Computed values

When ZrTiCu2 in P4mm is calculated with DFT (r2SCAN), the magnetic moment is 0.00 μB per atom.

When CuCo3Os4O12 in Im-3 is calculated with DFT (r2SCAN), the magnetic moment is 0.00 μB per atom.

When K2CaCuF6 in P4/mmm is calculated with DFT (r2SCAN) (remark: the magnetic order is undecided), the magnetic moment is 0.00 μB per atom.

When LaAuZn in Pnma is calculated with DFT (PBE), the magnetic moment is 0.00 μB per atom.

When CsSnI2Cl in P4/mmm is calculated with DFT (r2SCAN), the magnetic moment is 0.00 μB per atom.

We ran DFT (r2SCAN) on K3YIr2O9 in P63/mmc and found that its magnetic moment is 0.00 μB per atom.

When LaBiTe3 in R3m is calculated with r2SCAN+rVV10, the magnetic moment is 0.00 μB per atom.

When NaMo2O4 in P-1 is calculated with r2SCAN+rVV10, the magnetic moment is 0.00 μB per atom.